[harmonic transition-state theory on r²SCAN+rVV10//rev-vdW-DF2] the reaction Mo(cyclo[C(CHCH3)CHCHCHCHCH])* → Mo* + cyclo[C(CHCH3)CHCHCHCHCH]* on Mo(111) (remark: the same calculation in rev-vdW-DF2 missed its lab check on barriers; a much lower path may exist; an earlier saddle may be higher; no saddle, and the path may rise further): log10 k_fwd (s⁻¹) at 200 °C = 1.6, log10 k_fwd (s⁻¹) at 300 °C = 3.5, log10 k_fwd (s⁻¹) at 400 °C = 4.9, log10 of the reverse rate constant in s⁻¹ at 300 °C, per site at unit coverages = 5.7